First-principles data

* InGaSb<sub>2</sub>(001) [zincblende (100)] on AlSb(100), lattice match 2: r²SCAN+rVV10 with dielectric-dependent hybrid r²SCAN band edges (remark: not checked against measurements) band offset VBM(film) − VBM(substrate) 0.63 eV, band offset CBM(film) − CBM(substrate) -0.99 eV
* MgO(100)/Zn<sub>2</sub>SnO<sub>4</sub>(010) [spinel (110)] junction: r²SCAN+rVV10 interfacial work of separation 1.32 J/m^2, shortest distance across the interface 2.05 Å, potential step due to the interface dipole -1.46 eV